[PBE+D3(BJ)] orthorhombic KInOSe (Pmm2): average DOS within approximately ±0.4 eV of the Fermi level = 0.126 states/eV per atom